DFT results

* single Co adatom on the Cu(100) surface whose outermost layer is one-quarter Cr: transition-state theory on r2SCAN+rVV10 with PBEsol's prefactor (remark: not checked against measurements; the added element's arrangement is assumed) surface-diffusion hop rate per path, lowest-barrier direction, 25 °C 9.6 s⁻¹, surface-diffusion hop rate per path, lowest-barrier direction, 100 °C 2100 s⁻¹, surface-diffusion hop rate per path, lowest-barrier direction, 250 °C 930000 s⁻¹, surface-diffusion hop rate per path, lowest-barrier direction, 400 °C 2.8e+07 s⁻¹